Computed values

Crystal & Case & Method & Remark & Result \\
\hline
SiH3SiH2/MoSi2(110) (tetragonal phase, Mo/Si-terminated) & - & rev-vdW-DF2 & an adsorbate has partly split & shortest bond between an Si atom of the adsorbate and an Si atom of the surface 2.33 Å; shortest Si-Mo distance (adsorbate Si, surface Mo) 2.51 Å; shortest H-Mo distance (adsorbate H, surface Mo) 1.83 Å; d_max(Si-H) within the adsorbate 1.77 Å; intra-adsorbate Si–Si bond length 2.68 Å \\
SiCl2 adsorbed on Si-terminated C54-TiSi2(111) precovered with 17.6 Si per nm² & 1.36 nm² cell & rev-vdW-DF2 & the surface itself rearranges; the layer rearranges into a lower form than its reference; the layer has a lower arrangement that the search missed; the search may have missed a lower arrangement of the layer & shortest bond between an Si atom of the adsorbate and an Si atom of the surface 2.39 Å; d(Cl–Si) in the adsorbate 2.09 Å \\
SiClCH3 adsorbed on Si-terminated ZrSi2(021) (axes c < a < b) & - & rev-vdW-DF2 & - & shortest bond between an Si atom of the adsorbate and an Si atom of the surface 2.42 Å; shortest Si-Zr distance (adsorbate Si, surface Zr) 3.29 Å; d(C–H) in the adsorbate 1.10 Å; d(C–Si) in the adsorbate 1.88 Å; d(Si–Cl) in the adsorbate 2.13 Å \\
SiHCl/NiSi(111) with mixed Ni/Si termination & - & rev-vdW-DF2 & - & shortest bond between an Si atom of the adsorbate and an Si atom of the surface 2.37 Å; d(Si–H) in the adsorbate 1.50 Å; d(Si–Cl) in the adsorbate 2.08 Å \\